1. amorphous In-Ga-Zn oxide (In:Ga:Zn = 1:3:2), O atom (bonded to 1 In and 2 Ga; 3.32 Å from the defect) at interstitial H (charge -1; as H on metal; nearest metals Ga at 1.6 Å, Zn at 2.0 Å, Ga at 2.6 Å, Ga at 2.9 Å and Ga at 3.0 Å): r2SCAN (remark: such values missed their lab check; a learned potential made the glass; usually not the lowest form at this charge) ¹⁷O quadrupolar coupling constant C_Q 5.06 MHz, quadrupolar asymmetry parameter ηQ 0.27
2. Zr-doped rutile TiO2 (1 Zr replacing Ti in 8 formula units), (101) film clamped to the lattice of SnO2, space group P1, the ideal rutile cell's axes: r2SCAN+rVV10 (remark: not checked against measurements; for one orientation of the dopants; the cell is polar, so this may be a frozen ferroelectric's response; undoped rutile TiO2 comes out much too soft; includes local shifts around the defects) ionic polarization calculated from formal charges 6.3 μC/cm2
3. amorphous SiO2 with 4.1 OH per nm², reaction BuSH → SBu* + H* (by S-H scission, opening one of the surface's Si-O bonds; BuSH = butanethiol), 1.45 nm² cell, gas at 10 Pa: transition-state theory on optB88-vdW//r2SCAN+rVV10 (remark: r2SCAN+rVV10 missed its lab check on sticking probabilities; a lower path may exist; one patch of a glass that a learned potential made; the slab has a lower form; with estimated vibrations) log10 of the rate constant from the adsorbed state in s⁻¹ at 250 °C -2.7
4. C dangling bond with three Si neighbors and an added F atom near the 4H-SiC(0001)/Al2O3 interface, 1.0 Å into the 4H-SiC from interface 2, the C face, (000-1), of 4H-SiC against Al2O3: HISS (remark: one site in one model; the site was built around H, so may be tight; a lower structure may be missing; not checked against measurements) F binding energy at fixed charge state q = 0 (free-atom reference, positive = bound) 4.15 eV, F binding energy Eb (vs. free atom, positive = bound, EF at the 4H-SiC VBM) 4.15 eV, binding energy relative to an isolated F atom with the Fermi level at midgap of 4H-SiC (positive = bound) 5.09 eV, energy gain on capture of a neutral F atom from vacuum (Fermi level at the 4H-SiC conduction-band minimum, positive if exothermic) 6.93 eV
5. antipolar orthorhombic Pbca HfO2 with a calcium cation fraction of 3.12% and a compensating oxygen-vacancy concentration of 1.56% of O sites, clamped to the polar phase's (111) plane at +3% biaxial strain, in its own lowest orientation, one quasi-random Hf31CaO63 cell: LDA (remark: not checked against measurements) film energy relative to the polar orthorhombic phase (Pca2_1) film -0.3 meV per formula unit
6. reaction CHC(O)O* + O* → CC(O)O* + OH* on the Mo(110) surface: optB88-vdW//rev-vdW-DF2 (remark: the same calculation in rev-vdW-DF2 missed its lab check) Ea relative to separately adsorbed reactants 1.49 eV
7. SiBr2CH3(ads) → SiBrCH3(ads) + Br(ads) on TiSi(210) (Si termination, b < c < a setting): RPBE//rev-vdW-DF2 (remark: not checked against measurements) energy change of the surface reaction, each species adsorbed on its own -0.11 eV
8. loss of I⁻ from MoI3 on gas-phase electron attachment to leave neutral MoI2: PBE0-D3(BJ)//ωB97X-D3(BJ) (remark: not checked against measurements) 0 K thermochemical threshold energy -0.36 eV
9. GaInO4Zn (P2/m, monoclinic), point defect Fe_Ga, Ga and Zn ordered in rows, charge +1, spin 2, about Cs symmetry, nucleus: O with 1 Fe at 1.89 Å, 1 Ga at 1.92 Å and 1 Zn at 2.02 Å, 1.89 Å from the atom with the most spin, mean of 2 alike: r2SCAN on HSE06 geometries CQ(¹⁷O) 4.85 MHz, ∫(ρ↑ − ρ↓) dV over the atom's Voronoi cell 0.153 electrons
10. clean InAs (110), reaction Ga(CH3)3(g) → Ga(CH3)2* + CH3* (dissociative adsorption; Ga(CH3)2 goes to the As atom and CH3 to the In atom) at two bonded surface atoms (bare In and bare As), 1.57 nm² cell: r2SCAN+rVV10 Bader net atomic charge on the reacting As atom, transition state -0.93 e, Bader net atomic charge on the reacting In atom, transition state 0.90 e, Bader net atomic charge on the reacting Ga atom, transition state 1.21 e, Bader net atomic charge on the reacting C atom, transition state -0.48 e
11. reaction CoH(PF3)4(g) + SiH3CH3(g) → CoSi(s) + 4 PF3(g) + 3/2 H2(g) + CH4(g): optB88-vdW//rev-vdW-DF2 (remark: this method missed its lab check, putting depositions too far uphill) electronic energy change of the reaction, ΔE 0.65 eV, ΔG_rxn (200 °C, each gas at 1 bar) -2.67 eV, ΔG_rxn (300 °C, each gas at 1 bar) -3.31 eV, ΔG_rxn (400 °C, each gas at 1 bar) -3.93 eV
12. Si:Te (Fd-3m, [Te] = 3.9×10²⁰ cm⁻³, 0.781% of Si sites), periodic array of neutral dopants, at the undoped r2SCAN lattice, no spin-orbit coupling: LAK on r2SCAN geometries (remark: not checked against measurements) free-electron density normalized to the dopant density (n/N_dop) 2